First-principles data

[BEEF-vdW] Ta2PtPd (space group Cmmm), +0.5% biaxial strain in the (001) plane (remark: without LO-TO splitting): highest Γ-point phonon frequency = 190 cm⁻¹
[hybrid DFT (HSE06)] Cs2VI3F (space group No. 71) (remark: without LO-TO splitting): highest Γ-point phonon frequency = 235 cm⁻¹
[DFT (PBEsol)] Hf3NbCN3 (space group Pm-3m) (remark: without LO-TO splitting): highest Γ-point phonon frequency = 599 cm⁻¹
[hybrid DFT (HSE06)] Mo4W5 intermetallic (space group No. 164), applied [1-100]–[0001] shear of +4.5% (remark: without LO-TO splitting): highest Γ-point phonon frequency = 276 cm⁻¹
[HISS+SOC] BaHfV2O8 (barium hafnium vanadium oxide) (space group No. 164) (remark: without LO-TO splitting): highest Γ-point phonon frequency = 1035 cm⁻¹
[HSE06+D3] lead tetrachloride (space group No. 121), at p = 6 GPa (remark: without LO-TO splitting): highest Γ-point phonon frequency = 371 cm⁻¹
[hybrid DFT (HSE06)] BaZn2Sb (barium zinc antimonide) (space group No. 99) (remark: without LO-TO splitting): highest Γ-point phonon frequency = 160 cm⁻¹
[DFT (PBEsol)] PbSn2ZnS4 (lead tin zinc sulfide) (space group No. 8), (100) in-plane biaxial strain of +3%, no out-of-plane cell relaxation (remark: without LO-TO splitting): highest Γ-point phonon frequency = 303 cm⁻¹